Calculated properties

* rocksalt HfN, S at the N position (SN), 1 out of 16: DFT-PBE electronic DOS in a window of about ±0.4 eV centered on the Fermi energy 0.308 states/eV per atom
* Sb₂Se₃, sheet: DFT-PBEsol conduction band minimum below the vacuum level 4.94 eV
* WNbTe₃Se, sheet: MACE-MPA-0 (machine-learned potential) formation energy from the elements -0.38 eV atom⁻¹
* IrPd3 in P-3m1, (10-10) surface, 7.0 Å film: DFT-PBEsol electronic DOS in a window of about ±0.2 eV centered on the Fermi energy 1.674 states/eV per atom
* PtHfSe₄ in P3̄m1: rev-vdW-DF2 electronic DOS in a window of about ±0.4 eV centered on the Fermi energy 0.144 states/eV per atom
* TaNbP2 in Pc: rev-vdW-DF2 (remark: doubtful: it includes the strain energy of another functional's geometry) formation energy from the elements -0.99 eV atom⁻¹
* Ag4Br3Cl in Pm-3m, neutral Cl interstitial, 32-atom cell: DFT-PBE maximum host-atom displacement 0.962 Å
* Cd₈Au₅ in I4̄3m, Ga at the Au position (GaAu) (13-fold site), 1 out of 10: DFT-r2SCAN (remark: doubtful) energy of substitution 0.54 eV
* BiSb₃S₃Te₃ in Cm: PBE+D3(BJ) average volume per atom 27.7 Å³ per atom
* MoW₂NbSe₈ in Pmm2: DFT-PBE electronic DOS in a window of about ±0.4 eV centered on the Fermi energy 0.267 states/eV per atom
* Sn₂Pb₃SSe₄ in R3m, (112̄0) facet, slab thickness = 8.5 Å: DFT-PBEsol valence band maximum below the vacuum level 4.49 eV
* CoNaCs₂F₆ in R3̄m: DFT-r2SCAN calculated VBM–CBM gap 0.92 eV
* AlGaLa₂O₆ in I4/m, (100) facet, slab thickness = 10.8 Å: SevenNet-l3i5 (machine-learned potential) surface energy 1.01 J/m2
* GaInPAs in Cm, Se at the As position (SeAs) (site 3 of 3), dopant: Se, 11.1%: PBE+D3 calculated width of the largest electronic gap close to EF 0.347 eV, calculated ε(lowest unoccupied) − ε(highest occupied) 0.000 eV
* ordered CdSe₀.₂Te₀.₈ in R3m: SevenNet-l3i5 (machine-learned potential) average volume per atom 35.1 Å³ per atom
* half-Heusler YPdSb in F-43m, neutral Sb vacancy, 24-atom cell, from the pure elements: MACE-MPA-0 (machine-learned potential) ΔEf 3.67 eV
* GaCu₂BSe₄ in I4̄, neutral O interstitial (Oᵢ), calculated in a cell of 32 atoms: DFT-PBEsol maximum host-atom displacement 0.746 Å
* InNi₂La₂ in P4/mbm, (100) facet, slab thickness = 7.5 Å: vdW-DF (remark: doubtful: it includes the strain energy of another functional's geometry) surface energy 1.19 J/m2
* NbVO₅ in C2/m: mBJ (remark: doubtful) mh* (harmonic average over directions) 2.958 m₀
* TiAgAl2 in P4/mmm, (110) surface, 6.1 Å film: r2SCAN+D3(BJ)-ATM work function Φ 4.28 eV
* CsCl-type NiAl, Ga at the Al position (GaAl), 1 out of 16: DFT-PBEsol electronic DOS in a window of about ±0.4 eV centered on the Fermi energy 0.450 states/eV per atom
* BiAgBa in P6₃/mmc, (112̄0) facet, slab thickness = 9.8 Å: DFT-HSE06 conduction band minimum below the vacuum level 2.94 eV
* AlInAsSb in R3m, (112̄0) facet, slab thickness = 8.8 Å: SCAN conduction band minimum below the vacuum level 4.01 eV
* CoNiSi2 in Pmn21, (010) surface, 15.4 Å film: DFT (LDA) average nearest-neighbour interatomic distance 2.238 Å, film thickness t from the outermost nuclear positions 14.48 Å, smallest interatomic separation 2.227 Å
* Mo₂Ca₂SrBa₃O₁₂ in P4̄m2: DFT-r2SCAN calculated density 5.460 g/cm³, average nearest-neighbour interatomic distance 2.158 Å, unit-cell edge length a 5.918 Å, unit-cell parameter c 8.367 Å, average distance from Ba to its 12 nearest neighbors 2.970 Å, average distance from Sr to its 12 nearest neighbors 2.945 Å
* Ni₉PtFe₂ in Cmmm: DFT (LDA) (remark: doubtful: it includes the strain energy of another functional's geometry) formation energy from the elements -0.05 eV atom⁻¹
* Zr₃CN₂ in I4/mmm, (001) facet, slab thickness = 20.8 Å: DFT-r2SCAN work function Φ 2.19 eV
* CaC₂-I, (110) facet, slab thickness = 13.5 Å: PBEsol+D3 conduction band minimum below the vacuum level 3.60 eV
* ordered W₀.₅Mo₀.₅ in Imma, (001) facet, slab thickness = 4.5 Å: DFT-r2SCAN work function Φ 4.52 eV
* hexagonal close-packed Ru, (101̄0) facet, slab thickness = 7.0 Å: DFT (LDA) average nearest-neighbour interatomic distance 2.581 Å, film thickness t from the outermost nuclear positions 5.153 Å, smallest interatomic separation 2.580 Å
* GaIn₂As₂Sb in P3m1, Mg at the Ga position (MgGa), 1 out of 4: DFT-PBEsol unit-cell edge length a 4.291 Å, unit-cell parameter c 10.72 Å, average nearest-neighbor distance at the 4-coordinate dopant site 2.616 Å, change in average atomic volume 0.408 %
* CaCl₂, (001) film, thickness ≈ 10 Å, Ba substituted for the outermost Ca: DFT-r2SCAN valence band maximum below the vacuum level 5.64 eV